First-principles data

Measurements on RuSb2 (Pnnm) find a density of 9.18 g/cm³ (loellingite, 298 K). r2SCAN meta-GGA predicts that marcasite-type RuSb2 (Pnnm) has a calculated density of 8.87 g/cm3, a decomposition energy ΔE$_{d}$ (compound minus competing phases) of -139 meV/atom and a cohesive energy E$_{c}$ of 4.08 eV atom⁻¹.
DFT (PBEsol) predicts that Ge3 Re2 Ti3 (P6$_{3}$/mcm) has a calculated density of 10.01 g/cm3, a decomposition energy ΔE$_{d}$ (compound minus competing phases) of 154 meV/atom and a N(E$_{F}$) of 1.03 per eV per atom.
r2SCAN meta-GGA predicts that Be1 Rh4 Si2 (Pnma) has a calculated density of 9.20 g/cm3, a decomposition energy ΔE$_{d}$ (compound minus competing phases) of 62 meV/atom, a cohesive energy E$_{c}$ of 5.80 eV atom⁻¹ and a N(E$_{F}$) of 0.33 per eV per atom.
r²SCAN+rVV10 predicts that Ti3Os3SiP2 (P-62m) has a calculated density of 10.65 g/cm3, a decomposition energy ΔE$_{d}$ (compound minus competing phases) of -16 meV/atom, a cohesive energy E$_{c}$ of 6.77 eV atom⁻¹ and a N(E$_{F}$) of 0.56 per eV per atom.
r2SCAN meta-GGA predicts that YSc2Rh4Al (P4/mmm) has a calculated density of 7.78 g/cm3, a decomposition energy ΔE$_{d}$ (compound minus competing phases) of 76 meV/atom, a cohesive energy E$_{c}$ of 5.68 eV atom⁻¹ and a N(E$_{F}$) of 0.30 per eV per atom.
r2SCAN meta-GGA predicts that Pt3Bi2S2 (I213) has a calculated density of 11.56 g/cm3, a decomposition energy ΔE$_{d}$ (compound minus competing phases) of 51 meV/atom, a cohesive energy E$_{c}$ of 4.31 eV atom⁻¹ and a N(E$_{F}$) of 0.19 per eV per atom.
r²SCAN+rVV10 predicts that Cu3Au-type La$_{3}$In has a calculated density of 6.90 g/cm3, a decomposition energy ΔE$_{d}$ (compound minus competing phases) of 5 meV/atom, a cohesive energy E$_{c}$ of 4.23 eV atom⁻¹ and a N(E$_{F}$) of 1.31 per eV per atom.
r²SCAN+rVV10 predicts that CaYTe2 (P4/nmm) has a calculated density of 5.28 g/cm3, a cohesive energy E$_{c}$ of 4.62 eV atom⁻¹ and a N(E$_{F}$) of 0.369 per eV per atom.
r2SCAN meta-GGA predicts that Al1 Ba3 N3 (P-1) has a calculated density of 5.65 g/cm3 and a cohesive energy E$_{c}$ of 4.31 eV atom⁻¹.
r2SCAN meta-GGA predicts that N1 O7 Sc8 (Pmmm) has a calculated density of 4.57 g/cm3, a decomposition energy ΔE$_{d}$ (compound minus competing phases) of 70 meV/atom, a cohesive energy E$_{c}$ of 6.59 eV atom⁻¹ and a N(E$_{F}$) of 0.41 per eV per atom.
r²SCAN+rVV10 predicts that S6 Tb3 Zr1 (Pnnm) has a calculated density of 6.05 g/cm3, a decomposition energy ΔE$_{d}$ (compound minus competing phases) of 15 meV/atom and a N(E$_{F}$) of 0.25 per eV per atom.
r²SCAN+U predicts that Fe1 O24 Rh15 (P1) has a calculated density of 8.12 g/cm3 and a decomposition energy ΔE$_{d}$ (compound minus competing phases) of 10 meV/atom.